DFT results

Crystal  Symmetry  Case  Functional  Remark  Vacuum work function [eV]
Co3PtNi2  C2/m  (110) surface, 9.7 Å film  DFT-LDA  -  4.50
Sc2HfZn6(10-10)  P6/mmm  12.9 Å film  GGA-PBEsol  -  4.29
CaNiPN  -  (100) film, about 7 Å thick (on the ordered crystal's own axes)  GGA-PBEsol  -  3.31
Pd4Ag5  I4/mmm  (001) surface, 4.0 Å film  r²SCAN+D3(BJ)  doubtful: the k-mesh, or the interpolation on it, may be too coarse  4.64
AuSnBi(110)  F-43m  12.1 Å film  r²SCAN  -  4.25
TaTe2 (tantalum ditelluride)  R3m  2D sheet, 1 layer  HSE06+D3(BJ)  -  5.05
Hf2MoPd  P4/mmm  (110) surface, 9.3 Å film  MS1  -  4.16
BaIrPdO6(11-20)  P312  10.5 Å film  GGA-PBEsol  -  5.80
Ca5Mg4Al(110)  P4/mmm  8.2 Å film  HSE  -  3.18
V2Mo13(100)  P-1  10.2 Å film  HSE  -  3.89
In5N3As2(11-20)  R-3m  6.9 Å film  r²SCAN  -  4.62
VSnS4  Pmn21  2D sheet, 2 layers  r²SCAN+D3(BJ)  doubtful: the cells may differ in a second way, such as a distortion that only some of them made, so their differences needn't come from the stated change  6.38
SrZnGa(100)  Imm2  9.2 Å film  r²SCAN+SOC  -  3.36
ThAsS(101)  P4/nmm  10.7 Å film  SG4  -  3.90
La3ZnIn2(10-10)  P-3m1  14.1 Å film  HSE  -  3.10
CaMg2Cu2  -  (010)-oriented slab, about 9 Å thick (on the ordered crystal's own axes), with Cd for the outermost Mg  GGA-PBEsol  -  3.42
TiS2 (titanium disulfide)  -  Ta substituting for Ti (TaTi) in a sheet, 11.1% Ta  DFT-LDA  -  5.85
Sc3Zr(110)  P4/mmm  9.0 Å film  GGA-PBEsol  -  3.11
Pt2Al(100)  Pnma  10.8 Å film  HSE  -  4.63
LiFePb2O6  -  (010) film, about 8 Å thick (on the ordered crystal's own axes), with Zr for the outermost Pb  DFT-LDA  -  5.28
Ti6NiAs2  -  (10-10)-oriented slab, about 12 Å thick (on the ordered crystal's own axes), with Zr for the outermost Ti  GGA-PBEsol  -  3.63
Mg2ZrIr3(010)  Cmmm  6.7 Å film  r²SCAN+SOC  -  4.52
YInSn  P3m1  (11-20) surface, 11.4 Å film  HSE  -  4.01
AgAl3  Pmmn  (010) surface, 4.0 Å film  r²SCAN  -  4.52
Sc2NiAs(010)  Amm2  9.1 Å film  DFT-LDA  -  4.04
Zr3O(10-10)  R-3c  4.8 Å film  r²SCAN+rVV10  -  3.22
Au2Ag12In5  -  (100)-oriented slab, about 13 Å thick (on the ordered crystal's own axes)  HSE  -  4.17
Y3Pt  Pnma  (100) surface, 10.5 Å film  SOGGA  -  2.66
ScGe3  Cmcm  (001) surface, 5.7 Å film  r²SCAN  -  4.31
BaMg2Ag4Zn(11-20)  R-3m  9.2 Å film  HSE  -  3.34
Ca2La3Ir2  C2/m  (110) surface, 3.7 Å film  vdW-DF2  -  1.85
Hf2Co3Si4  P21/c  (001) surface, 7.2 Å film  HSE  -  4.52